Simulation summary

At the PBEsol, from the optical spectrum level, V3Fe (Pm-3n) (wavelength: 633, thickness: 10) shows a Drude plasma energy ħω_p of 4.29 eV. At the r2SCAN, for the best-conducting or the mean polarisation level, TiNb3N4 (Pm-3m) (remark: above a zero of ε1 at 3.53 eV that is too damped to count) shows a first plasmon energy E_p (best-conducting or mean polarisation) of 16.01 eV. According to Meep, on r2SCAN, Sc6ZnTe2 (P-62m) (gap: HSE06, wavelength: 248, period: 100, width: 30, height: 150) has a WGP extinction ratio at 248 nm of 31.9 dB and a wire-grid transmission for the passed polarisation at 248 nm of 44 %. According to HSE06, NaLaW2O8 (I-4) has an a-axis lattice thermal conductivity at room temperature (BTE, HSE06) of 1.69 W/m-K, a lattice thermal conductivity along the b axis at room temperature from the Boltzmann transport equation with HSE06 of 1.69 W/m-K, a κ_L along c at room temperature (HSE06, phonon BTE) of 1.39 W/m-K, a phonon mean free path at 50% cumulative lattice thermal conductivity at room temperature (BTE, HSE06) of 7.7 nm, a directionally averaged lattice thermal conductivity κ_L of the isotopically pure crystal at room temperature from the HSE06 phonon BTE of 1.59 W/m-K and a four-phonon scattering fraction for heat-carrying phonons at room temperature (BTE, HSE06) of 10.0 %.